Simulation summary

| compound | functional | remark | result |
|---|---|---|---|
| a single Zn adatom at a B step (with a triangular microfacet) of Ag(111) | transition-state theory on RPBE with r2SCAN+rVV10's prefactor | the same calculation in r2SCAN+rVV10 missed its lab check on barriers | jump rate per path parallel to the step at its foot, 25 °C 2.9e+09 s⁻¹; jump rate per path parallel to the step at its foot, 100 °C 1.1e+10 s⁻¹; jump rate per path parallel to the step at its foot, 250 °C 4.7e+10 s⁻¹ |
| a single Sb adatom at an A step (with a square microfacet) of Hf(0001) | transition-state theory on PBEsol | the same calculation in r2SCAN+rVV10 missed its lab check on barriers | jump rate per path parallel to the step at its foot, 25 °C 7.3e+06 s⁻¹; jump rate per path parallel to the step at its foot, 100 °C 8.7e+07 s⁻¹; jump rate per path parallel to the step at its foot, 250 °C 1.5e+09 s⁻¹; jump rate per path parallel to the step at its foot, 400 °C 7.2e+09 s⁻¹ |